{"formula": "Nb₂N", "sg": "P-31m", "case": "Ge in solid solution, rich limits set by the pure elements or spontaneous vacancies, ignoring other compounds", "xc": "RPBE on r²SCAN geometries", "remark": "not checked against measurements; a lower, disordered structure isn't counted; this route is in doubt", "Q_int (equilibrium, Nb-rich, from the most stable site) [eV]": 3.60, "Q_int (equilibrium, N-rich, from the most stable site) [eV]": 4.43}